First-principles data

We ran HSE06 hybrid DFT on Pb at the Zn position (Pb_Zn) in wurtzite zinc oxide (charge +1, spin 1/2, about C3v symmetry, nucleus: Zn with 4 O at 1.95 to 2.00 Å, 3.32 Å from the atom with the most spin, mean of 3 alike) (remark: the isotropic part lacks core polarization) and found that its ⁶⁷Zn isotropic hyperfine interaction A_iso is -2.10 MHz and its ⁶⁷Zn anisotropic hyperfine constant b (A∥ = a + 2b) is 0.23 MHz.